First-principles data

| Formula | System | Method | Remark | Result |
|---|---|---|---|---|
| SiH₄ on Si-terminated tetragonal MoSi₂(112) with 6.5 preadsorbed I atoms per nm² | lateral cell area: 1.24 nm² | RPBE//rev-vdW-DF2 | the same calculation in rev-vdW-DF2 missed its lab check on clean surfaces; the surface itself rearranges; the layer has a lower arrangement that the search missed | adsorption energy (negative values indicate binding) 0.34 eV; adsorption energy difference from the bare surface (positive if weaker) 0.24 eV |
| CF2 adsorbed on GaN(10-10), with one NH2 on each top Ga and one H on each top N | coverage 1.01 per nm², intact | RPBE-D3//r²SCAN+rVV10 | not checked against measurements; at best metastable, as a reacted form is lower in r2SCAN+rVV10 | E_ads (negative for stable adsorption) -0.91 eV |
| NO adsorbed on fluorinated β-Ga2O3(010), with 2.9 terminal F and 8.7 bridging F per nm² | coverage 0.73 per nm², intact | ωB97M-V//r²SCAN+rVV10 | not checked against measurements; the surface is metastable, as it has a lower form | E_ads (negative for stable adsorption) -0.60 eV |
| SiMe3Cl adsorbed on hydroxylated MgO(111), with 13.1 bridging OH per nm² | not dissociated, surface concentration 1.09E14 cm-2 | rev-vdW-DF2//r²SCAN+rVV10 | not checked against measurements | E_ads (negative for stable adsorption) -0.39 eV |
| CH₃CH₂I adsorbed on Ru(0001) already carrying 9.8 CO adsorbates per square nanometre | lateral cell area: 1.02 nm² | RPBE//rev-vdW-DF2 | the same calculation in rev-vdW-DF2 missed its lab check on clean surfaces | adsorption energy (negative values indicate binding) 0.28 eV; adsorption energy difference from the bare surface (positive if weaker) 0.72 eV |
| EtOH adsorbed on amorphous Si3N4 with 4.3 F and 4.3 NH per nm² | not dissociated, surface concentration 0.86E14 cm-2 | r²SCAN+rVV10 | not checked against measurements; one small patch, and a learned potential made the glass; the surface is metastable, as it has a lower form | E_ads (negative for stable adsorption) -0.75 eV |
| MoOCl₄ adsorbed on H-terminated Si(111), with one H on each top Si atom | not dissociated, surface concentration 0.87E14 cm-2 | rev-vdW-DF2//r²SCAN+rVV10 | not checked against measurements; the gap nearly closes, so it's sensitive to the cell and method | E_ads (negative for stable adsorption) -0.62 eV |
| SiI3OC(CH3)(CHC(CH3)(O)) adsorbed on Ni/Si-terminated NiSi(010) (axes b < a < c) | - | rev-vdW-DF2 | this method missed its lab check; a lower, chelated state may have been missed | adsorption energy (negative values indicate binding) -2.84 eV; formation energy w.r.t. CH₄(g), H₂O(g), SiH₄(g), HI(g) and H₂(g) 0.06 eV |
| CH₃CH₂I adsorbed on Ir(111) already carrying 7.8 CO adsorbates per square nanometre | lateral cell area: 1.03 nm² | rev-vdW-DF2 | this method missed its lab check on clean surfaces; the layer rearranges into a higher form than its reference, and a lower one may exist | adsorption energy (negative values indicate binding) -0.81 eV; adsorption energy difference from the bare surface (positive if weaker) 0.36 eV |
| SiHCl3 adsorbed on Ru/Si-terminated CsCl-type RuSi(110) precovered with 6.2 CO per nm² | 0.97 nm² cell | r²SCAN+rVV10//rev-vdW-DF2 | the same calculation in rev-vdW-DF2 missed its lab check on clean surfaces | adsorption energy (negative values indicate binding) -0.65 eV |
| ZrCp(NMe2)3 adsorbed on hydroxylated wurtzite ZnO(0001), with 5.6 bridging OH per nm² | coverage 0.92 per nm², intact | HSE06-D3//r²SCAN+rVV10 | not checked against measurements; partly dissociated, with a bond stretched by over 18%; the slab has an unscreened polarization field; a bond of the surface opens | E_ads (negative for stable adsorption) -2.41 eV |
| Rh(acac)(cod) adsorbed on Rh(211) precovered with 11.2 H per nm² | 1.78 nm² cell, acac: acetylacetonate, cod: 1,5-cyclooctadiene | r²SCAN+rVV10//rev-vdW-DF2 | the same calculation in rev-vdW-DF2 missed its lab check on clean surfaces; the slab's lower magnetic state isn't used | adsorption energy (negative values indicate binding) -3.06 eV; adsorption energy difference from the bare surface (positive if weaker) 1.19 eV |
| MoCl₅ on fluorinated cubic bixbyite Y₂O₃(111) with F_br at 3.1 nm⁻² | not dissociated, surface concentration 0.52E14 cm-2 | r²SCAN+rVV10 | not checked against measurements | E_ads (negative for stable adsorption) -3.33 eV |
| N₂H₄ adsorbed on Mo(110) already carrying 1.8 CH₂CHCHCH₂ adsorbates per square nanometre | lateral cell area: 1.12 nm² | rev-vdW-DF2 | this method missed its lab check on clean surfaces; the layer has a lower arrangement that the search missed | adsorption energy (negative values indicate binding) -1.40 eV; adsorption energy difference from the bare surface (positive if weaker) 0.34 eV |
| iodine adatom on Si-terminated TaSi₂(101̄2) bearing 11.8 preadsorbed Si atoms per square nanometre | lateral cell area: 1.53 nm² | rev-vdW-DF2 | this method missed its lab check on clean surfaces | adsorption energy (negative values indicate binding) -2.65 eV |
| SiH3N(CH3)2 adsorbed on Si-terminated C54-TiSi2(111) precovered with 17.6 Ti per nm² | 1.36 nm² cell | optB88-vdW//rev-vdW-DF2 | the same calculation in rev-vdW-DF2 missed its lab check on clean surfaces; the program warned about an electronic state; an adsorbed state may be short-lived; it may split as it lands | adsorption energy (negative values indicate binding) -2.65 eV |
| adsorption structure of CH₃ on bare, non-hydroxylated m-HfO₂(1̄11) | not dissociated, surface concentration 0.76E14 cm-2 | RPBE-D3//r²SCAN+rVV10 | not checked against measurements | E_ads (negative for stable adsorption) -0.44 eV |
| SiMe3Cl adsorbed on bare rutile GeO2(110) | coverage 0.93 per nm², intact | RPBE-D3//r²SCAN+rVV10 | not checked against measurements; depends on the slab's thickness; at best metastable, as a reacted form is lower in r2SCAN+rVV10 | E_ads (negative for stable adsorption) -0.74 eV |
| MoCl₅ on F-functionalized α-cristobalite SiO₂(101) (4.9 F per nm²) | not dissociated, surface concentration 0.61E14 cm-2 | ωB97M-V//r²SCAN+rVV10 | not checked against measurements | E_ads (negative for stable adsorption) -0.56 eV |
| Al(CH3)2Cl adsorbed on Al-terminated γ-TiAl(110) precovered with 4.4 N(CH3)2 per nm² | lateral cell area: 1.37 nm² | RPBE//rev-vdW-DF2 | the same calculation in rev-vdW-DF2 missed its lab check on clean surfaces | adsorption energy (negative values indicate binding) 0.14 eV |
| Ni(iPr-amd)2 adsorbed on Al-terminated Ni2Al3(10-11) | iPr-amd: N,N'-diisopropylacetamidinate | r²SCAN+rVV10//rev-vdW-DF2 | the same calculation in rev-vdW-DF2 missed its lab check; some starts fell apart, so it may be short-lived | adsorption energy (negative values indicate binding) -5.25 eV; formation energy ΔE_f with respect to solid nickel and gaseous CH₄, NH₃ and H₂ 11.59 eV |
| aniline adsorbed on hydroxylated monoclinic ZrO2(001), with 7.5 bridging OH per nm² | not dissociated, surface concentration 0.93E14 cm-2 | HSE06-D3//r²SCAN+rVV10 | not checked against measurements | E_ads (negative for stable adsorption) -1.28 eV |
| Si₂Cl₆ on an isolated monolayer of WS₂ | not dissociated, surface concentration 0.72E14 cm-2 | HSE06-D3//r²SCAN+rVV10 | not checked against measurements | E_ads (negative for stable adsorption) -0.86 eV |
| Cu(hfac)(cod) adsorbed on Al-terminated θ-CuAl2(001) precovered with 1.6 CH3CH(CH2)CH3 per nm² | 1.83 nm² cell, cod: 1,5-cyclooctadiene, hfac: hexafluoroacetylacetonate | rev-vdW-DF2 | this method missed its lab check on clean surfaces; the surface itself rearranges; an adsorbed state may be short-lived; it may split as it lands; the layer has a lower arrangement that the search missed | adsorption energy (negative values indicate binding) -3.43 eV |
| WOF₄ on Si-terminated tetragonal WSi₂(112) with 14.5 preadsorbed Si atoms/nm² | lateral cell area: 1.24 nm² | r²SCAN+rVV10//rev-vdW-DF2 | the same calculation in rev-vdW-DF2 missed its lab check on clean surfaces; an adsorbed state may be short-lived; the search may have missed a lower arrangement of the layer | adsorption energy (negative values indicate binding) -0.80 eV; adsorption energy difference from the bare surface (positive if weaker) -0.17 eV |
| CH3 adsorbed on Al/Ni-terminated NiAl(110) precovered with 3.2 PF3 per nm² | 0.94 nm² cell | r²SCAN+rVV10//rev-vdW-DF2 | the same calculation in rev-vdW-DF2 missed its lab check on clean surfaces | adsorption energy (negative values indicate binding) -1.73 eV; adsorption energy difference from the bare surface (positive if weaker) -0.04 eV |
| cyclic CH(SiCl₃)CHCHCHCH adsorbed on the Si-terminated HfSi(210) surface (lattice parameters b < c < a) | - | r²SCAN+rVV10//rev-vdW-DF2 | the same calculation in rev-vdW-DF2 missed its lab check | adsorption energy (negative values indicate binding) -1.20 eV; reaction energy of formation from gaseous HCl, SiH₄, CH₄ and H₂ 2.88 eV |
| CO adsorbed on Si-terminated Mo₃Si(110) precovered with 17.0 O per nm² | lateral cell area: 1.35 nm² | optB88-vdW//rev-vdW-DF2 | the same calculation in rev-vdW-DF2 missed its lab check on clean surfaces; the surface itself rearranges; the layer rearranges into a lower form than its reference; the search may have missed a lower arrangement of the layer; may include a further rebuilding of the surface | adsorption energy (negative values indicate binding) -0.84 eV; adsorption energy difference from the bare surface (positive if weaker) 0.81 eV |
| acetic acid adsorbed on Ge(110), with one H on each top Ge atom | not dissociated, surface concentration 0.74E14 cm-2 | r²SCAN+rVV10 | not checked against measurements | E_ads (negative for stable adsorption) -0.27 eV |
| C₂H₄ on θ-TaN(0001) with a full NH layer in place of the next N layer | not dissociated, surface concentration 1.12E14 cm-2 | vdW-DF2 | not checked against measurements; an idealized termination | E_ads (negative for stable adsorption) -0.21 eV |
| [CH3][N]1[SiH]2[N]([CH3])[C]12[CH3] adsorbed on Ni(111) | - | rev-vdW-DF2 | this method missed its lab check; some starts fell apart, so it may be short-lived | adsorption energy (negative values indicate binding) -3.61 eV; reaction energy of formation from gaseous CH₄, NH₃, SiH₄ and H₂ 1.76 eV |
| SiF₄ on an otherwise clean Pd(111) surface | not dissociated, surface concentration 0.95E14 cm-2 | rev-vdW-DF2 | the same calculation in r2SCAN+rVV10 missed its lab check | E_ads (negative for stable adsorption) -0.22 eV |